Formula; Space group; System; Method; Remark; Result
silicon–oxygen bond hydrolysis by H2O(l) in hydrogen silsesquioxane modeled as the SiH(OH)2–OSiH3 cluster; -; associative reaction in pure water with 3 more waters included explicitly; ωB97M-V/SMD//B3LYP-D4; "this method missed its lab check; the change with temperature is unreliable"; "Gibbs free energy barrier at 80 °C (largest rise from the reactants or any preceding minimum) 92.9 kJ mol⁻¹; log₁₀(k_TST/s⁻¹) per bond (pure H₂O, 80 °C) -0.9; Gibbs free energy barrier at 160 °C (largest rise from the reactants or any preceding minimum) 108.7 kJ mol⁻¹; log₁₀(k_TST/s⁻¹) per bond (pure H₂O, 160 °C) -0.2"
aluminum-terminated CsCl-type RuAl(100) with an atomically flat, uncontaminated surface; -; minimal surface repeat unit; PBEsol + Boltzmann transport; the same calculation in r2SCAN missed its lab check on pure metals; "fraction of drift momentum lost in surface scattering, 1 - p (0 if specular) 0.014; thickness-normalized surface resistivity contribution, Δρ·t per surface, thick film 0.12 μΩ cm nm; pre-relaxation diffuseness 1 - p of electron scattering (0 if perfectly specular) 0.053; Δρ·d per surface, thick-film limit, p = 0 8.45 μΩ cm nm"
hydroxylated monoclinic HfO2(-111), with 2.3 terminal OH and 2.3 bridging OH per nm²; -; "surface Hf atom (bonded to 6 O, and to F of the adsorbate; 1.5 Å below the adsorbate-free surface's top heavy atom; one of 2 alike) beside reacted F2 (split into 2 × F (on Hf)), coverage 0.76 per nm²"; PBEsol ΔSCF on r2SCAN+rVV10 geometries; "its lab check passed, but had no case like this; other products may be lower; less sure for a transition metal in a compound"; XPS chemical shift of Hf 4f7/2 from the substrate component 0.10 eV
diamond cubic Si; Fd-3m; B on Si's site next to S on Si's site, charge 0, spin 1/2, about C3v symmetry, nucleus: Si with 1 S at 2.33 Å and 3 Si at 2.34 to 2.37 Å, 4.37 Å from the atom with the most spin, mean of 3 alike; DD-PBE0 on HSE06 geometries; "probably depends on the cell's size; the isotropic part lacks core polarization"; "isotropic HFCC of ²⁹Si -4.77 MHz; b(²⁹Si) (A∥ = a + 2b) -4.48 MHz"
dissociation step *RuH(PF2)2(PF3)2 → *RuH(PF2)2(PF3) + *PF3 on the (0001) facet of Ru; -; -; harmonic transition-state theory on rev-vdW-DF2; "this method missed its lab check on barriers; the barrier may be far too high, as the path may not begin at the reactant's lowest pose; the path may not begin at the reactant's pose"; log10 of the reverse reaction rate per site in s⁻¹ at unit coverages and 300 °C 3.8
amorphous SiO2 with a methylated surface, used as a model of SiOCH, having 2.8 Si-CH3 and 1.4 OH per square nanometer; -; "reaction O-H* + Ru(C6H6)(chd) → O-Ru(C6H6)(chd·H)* (Ru(C6H6)(chd) = (benzene)(1,3-cyclohexadiene)ruthenium) at a full inhibitor layer of acetic acid (bound by AcOH + OH* → C2H3O2* + H2O; 0.7 per nm²), 1.45 nm² surface unit cell, gas-phase pressure of 10 Pa"; transition-state theory on optB88-vdW//r2SCAN+rVV10; "not checked against measurements; a spectator ligand has slipped on or left its metal; from a constrained structure, not a true saddle; one patch of a glass that a learned potential made; the product can fall back, so it assumes a further step that takes 1 s; the slab may have a lower form; with estimated vibrations"; "log10 of the net turnover frequency in s⁻¹ at 150 °C, neglecting competing reactions -21.3; log10 of the net turnover frequency in s⁻¹ at 250 °C, neglecting competing reactions -20.2; log10 of the net turnover frequency in s⁻¹ at 350 °C, neglecting competing reactions -19.5"
fluorinated bixbyite Y2O3(111), with 3.1 F per nm²; -; reaction Y* + 3 F* + 3 Hacac(g) → Y vacancy + Y(acac)3(g) + 3 HF(g) at a top Y atom (originally bonded to 3 O and 3 F), 1.94 nm² cell; r2SCAN+rVV10; this method missed its lab check on which materials etch; energy of the overall reaction per atom removed 7.36 eV
two-layer vdW heterostructure stacked AbA CbC with WSe2 beneath MoSSe (S-Mo-Se from the bottom); -; stacking order: bottom → top, anions: uppercase, in-plane lattices: strained to match; rev-vdW-DF2 with spin-orbit coupling; not checked against measurements; calculated Eg 0.4 eV
a 2-atom Co cluster on monolayer WS2; -; lowest flat-lying form; r2SCAN+rVV10; -; "minimum Co-Co interatomic distance in the cluster 2.85 angstrom; shortest distance to a surface S atom 2.02 angstrom; cluster charge by Bader (QTAIM) partitioning 0.89 e; Hirshfeld-partitioned net spin moment on the supported cluster 2.3 μB; cluster–support adhesion energy, E_adh (gas-phase cluster fixed in the adsorbed geometry as reference, positive for binding) 3.38 eV"
wurtzite GaN with Zn on 25% of the cation sites and Hf on 25% of the cation sites; -; stress-free, one quasi-random Ga24Zn12Hf12N48 cell; r2SCAN+rVV10; -; "mean Born effective charge of gallium at right angles to the c axis 2.76 e; average Born effective charge of Ga, ∥ c 2.85 e; mean Born effective charge of zinc at right angles to the c axis 1.94 e; average Born effective charge of Zn, ∥ c 2.05 e; mean Born effective charge of hafnium at right angles to the c axis 3.60 e; average Born effective charge of Hf, ∥ c 4.12 e"
polar Pca2₁ phase of Hf0.5Zr0.5O2 with 3.12 cat.% Ca and compensating vacancies on 1.56% of O sites; -; film orientation (111), +2% biaxial strain, Zr16Hf15CaO63 simulation cell, one quasi-random structure; r²SCAN; not checked against measurements; "a lattice parameter 5.314 angstrom; b-axis lattice constant 5.100 angstrom; lattice constant c 5.128 angstrom"
dangling bond on a Si atom back-bonded to three Si, near the interface between SiO2 and Si-strained Si0.75Ge0.25(001); -; 0.8 Å into the Si0.75Ge0.25 from interface 2, total charge 0, reaction: Si• + H2 → Si-H + H; HSE06 + transition-state theory with a kT/h prefactor; "one path at one site in one model; the released atom ends up bonded, not free; an end point may not be fully relaxed; this method missed its lab check"; "decadic logarithm of the forward rate constant in 1/s, corrected for zero-point energy, at 125 °C 0.5; decadic logarithm of the forward rate constant in 1/s, corrected for zero-point energy, at 400 °C 5.8"
polar Pca2₁ phase of Hf0.5Zr0.5O2 with 3.12 cat.% Ba and compensating vacancies on 1.56% of O sites; -; (111) thin film under -2% epitaxial strain, equal biaxial, one Zr16Hf15BaO63 SQS supercell, single-domain, Cartesian 1 along the longest lattice vector of the polar cell, 3 along +P with fluorite as the zero of polarization; r²SCAN; not checked against measurements; "e33 piezoelectric coefficient -1.82 C/m2; e31 piezoelectric coefficient -1.44 C/m2; e32 piezoelectric coefficient -1.97 C/m2; e15 piezoelectric coefficient -0.20 C/m2; e24 piezoelectric coefficient 0.67 C/m2"
tetragonal CuAl2; No. 140; bromine hopping between interstitial positions, Br adjacent to 4 Al and 4 Cu at the highest saddle of the three-dimensional diffusion path, with host Al shifted out of lattice positions; r²SCAN; -; "shortest bromine-aluminum distance 2.38 angstrom; shortest bromine-copper distance 2.45 angstrom; off-centre distance of bromine from the closest ideal aluminum site (vacated) 0.37 angstrom"
gaseous FeBr; -; -; PBE0-D3(BJ); a ground state's spin is unsure; "Fe-Br bond length (central atom to ligand) 2.243 angstrom; IAO partial charge of the central Fe atom 0.54 e; net Bader charge on the Fe center 0.56 e"
(001)-oriented SrNbO3/P4mm-PbZr0.5Ti0.5O3/SrNbO3 heterostructure with NbO2-terminated electrodes under short-circuit boundary conditions; -; 17 cation planes thick, ending in PbO, ordered alloy, cubic perovskite SrNbO3 strained to fit the film, abrupt single-domain model, at the interface that the polarization points away from; r2SCAN+rVV10; not checked against measurements; "density of atomic contacts across the interface between film-side O and electrode-side Nb 6.3 per nm²; smallest interatomic separation between film-side O and electrode-side Nb 1.87 angstrom; ⟨d⟩ of O(film)–Nb(electrode) contacts 1.89 angstrom; density of atomic contacts across the interface between film-side Pb and electrode-side Nb 25.2 per nm²; smallest interatomic separation between film-side Pb and electrode-side Nb 3.67 angstrom; ⟨d⟩ of Pb(film)–Nb(electrode) contacts 3.68 angstrom"
gaseous Ni(C7H14NS2)2 (C7H14NS2 has SMILES CCCN(CCC)C(=S)[S-]); -; from the crystal with space group P-1, 2 formula units per primitive cell, an ordered model of a disordered crystal; rev-vdW-DF2; -; "permanent electric dipole moment (μ) 0.00 D; smallest harmonic vibrational wavenumber ν̃_min 11 1/cm; mean Ni-S bond length 2.199 angstrom"
polar orthorhombic (Pca21) HfO2 with Ce on 18.8% of the cation sites; -; fully relaxed at zero stress, one Hf26Ce6O64 special quasirandom structure, uniform switching path that exchanges the polar and spacer layers; r2SCAN+rVV10; "not checked against measurements; another path to the same state is lower"; energy barrier for polarization reversal 75.4 meV per formula unit
isolated neutral Si–Rh atom pair; -; lowest electronic state found, head-on collision, vs. center-of-mass energy; scalar-relativistic ωB97M-V; not checked against measurements; "closest-approach distance at 1000 eV 0.528 angstrom; closest-approach distance at 3000 eV 0.358 angstrom"
amorphous mixed oxide of indium, gallium and zinc in the atomic proportions 1:3:2; -; 24 Zn atoms, pristine, quenched model 3; r²SCAN; "such values missed their lab check; a learned potential made the glass"; "average magnitude of the ⁶⁷Zn quadrupole coupling constant C_Q over all Zn atoms 22.4 MHz; ⁶⁷Zn QCC C_Q (mean magnitude over the 15 atoms with oxygen coordination number 4) 21.4 MHz; ⁶⁷Zn QCC C_Q (mean magnitude over the 7 atoms with oxygen coordination number 5) 17.2 MHz"
4H-SiC; -; interstitial iron (Fe_{i}), 4H polytype, charge 0, spin 1, about C3v symmetry, nucleus: Si with 4 C at 1.87 to 1.94 Å and 1 Fe at 2.33 Å, 2.33 Å from the atom with the most spin, mean of 3 alike; HSE; -; "Voronoi spin population of the atom -0.005 electrons; p contribution to the site's PAW-sphere spin magnetisation 0.005 electrons; d contribution to the site's PAW-sphere spin magnetisation -0.004 electrons"
amorphous mixed oxide of indium, gallium and zinc in the atomic proportions 2:1:2; -; Zn atom (bonded to 6 O at 1.95 to 2.46 Å), pristine, quenched model 4; LAK on r2SCAN geometries; "such values missed their lab check; a learned potential made the glass"; zinc-67 quadrupolar coupling C_Q -26.8 MHz
amorphous Ga2O3; -; "O atom (bonded to 3 Ga; 3.55 Å from the defect) (the higher in coupling of 2 such) at interstitial H (charge +1; as a hydroxyl; nearest metals Ga at 2.4 Å, Ga at 2.5 Å, Ga at 2.6 Å, Ga at 2.6 Å and Ga at 2.7 Å)"; r²SCAN; "such values missed their lab check; a learned potential made the glass"; "¹⁷O NMR quadrupolar coupling parameter C_Q 6.11 MHz; asymmetry parameter η of the electric field gradient tensor 0.34"
substitutional fluorine impurity (F_O) in amorphous In-Ga-Zn-O of composition In:Ga:Zn = 2:1:1; -; oxygen site, original nearest neighbors: Ga 1.87 Å, In 2.10 Å, In 2.25 Å; HSE; "a learned potential made the glass; not checked against measurements; one site in one model"; charge-state transition level (+/-) under the CBM -0.97 eV
clean α-Al2O3(0001) slab; -; "C atom (bonded to 3 H and C; C-C 1.48 Å) of intact adsorbed acetylacetone (enol), adsorbed at a surface density of 0.73 × 10¹⁴ per cm²"; r2SCAN ΔSCF on r2SCAN+rVV10 geometries; "not checked against measurements; at best metastable, as a reacted form is lower"; "C 1s core-level shift with respect to C bound to 3 H and one C in gas-phase acetylacetone, 1.50 Å from its non-hydrogen neighbour -0.23 eV; initial-state part of the C 1s shift (relative to C bonded to 3 H and C in gaseous Hacac, 1.50 Å from its heavy neighbour) 0.76 eV; final-state (screening) part of the C 1s shift (relative to C bonded to 3 H and C in gaseous Hacac, 1.50 Å from its heavy neighbour) -0.99 eV"
dissociative electron attachment to gas-phase W(NH2) giving NH2⁻ and W; -; -; B2GP-PLYP-D3(BJ)//ωB97X-D3(BJ); "not checked against measurements; includes a large, rough spin-orbit shift; a ground state's spin is unsure"; thermochemical onset at 0 K 3.32 eV
Cl substituting for Si at the coincidence interface of tetragonal WSi2(110) with N-terminated TiN(111); -; solute coverage 1 atom per 0.71 nm², 4:9 coincidence cell, 0.2° rotation, TiN strained 1.2% and 0.4%; RPBE; "not checked against measurements; an idealized interface, with no sites tried inside the TiN"; ΔE_seg for the lowest-energy segregation site, bulk WSi2 substitutional reference (negative = attractive) -2.78 eV
m-HfO2(010) with TiN(001) top and bottom electrodes; -; "Hf atom (bonded to 3 O at 1.92 to 2.04 Å and 1 N at 1.95 Å; bonded to the added N; 3.0 Å into the monoclinic HfO2(010) from the electrode's outer plane) at N on O's site (2.1 Å into the monoclinic HfO2(010) from the electrode's outer plane) in a stack"; r2SCAN ΔSCF; "atoms' shifts narrowly missed their lab check; one small model of the interface; the stack has a lower, rebuilt form; includes a wider rearrangement of the stack; atoms move off their sites; a final state screened by an electron from the metal, up to 1 eV under the poorly screened one; the oxide's binding energies are probably too high"; offset of the solid's Fermi-referenced Hf 4f binding energy from the vacuum-referenced Hf 4f ionization energy of gaseous HfF4 -8.91 eV
gaseous Bi(SH)3; -; name: tris(sulfanyl)bismuth; B2GP-PLYP-D3(BJ)//ωB97X-D3(BJ); not checked against measurements; "vertical ionization potential 8.99 eV; adiabatic ionisation energy 8.46 eV; EA (vertical) 0.69 eV; adiabatic electron affinity 1.47 eV; first VDE of the corresponding monoanion 2.79 eV"
Ga-O bond breaking by F⁻(aq) in Ga2O3 modeled as a GaF2(H2O)-OGa(OH)2(H2O) cluster; -; plus 3 explicit H2O, etchant conc. 1 M, route beginning with attachment of the incoming group to the metal; B3LYP-D4/C-PCM; "this method missed its lab check; the metal has fewer neighbors than in many solids, so may react far more easily than its film; the metal may hold too few waters; ωB97M-V's barriers on metals are below measured ones; forms with a further bridge, which can be much lower, were left out"; free energy rise between the two structures that determine the ωB97M-V barrier (25 °C) 28.0 kJ mol⁻¹
dissociative electron attachment to gas-phase V(SiH3)3 producing V(SiH3)2⁻ and SiH3; -; -; PBE0-D3(BJ)//ωB97X-D3(BJ); not checked against measurements; thermochemical onset at 0 K -0.40 eV
amorphous InGaZnO4 of low density (4.75 g/cm³); -; "O atom (neighbours Ga at 1.89 Å (which has 4 O), In at 2.10 Å (5 O), In at 2.11 Å (4 O); 3.02 Å from the defect) at an O vacancy (charge +1; the missing O was bonded to 1 In and 2 Ga; nearest metals In at 1.8 Å, Ga at 1.8 Å, Ga at 2.8 Å, Ga at 3.2 Å and Zn at 3.6 Å)"; LAK on r2SCAN geometries; "a learned potential made the glass; this form is never the stable one in HSE06"; "spin-up minus spin-down s-electron count in the atomic PAW sphere 0.009 electrons; p spin population ρp inside the atom's PAW sphere 0.056 electrons"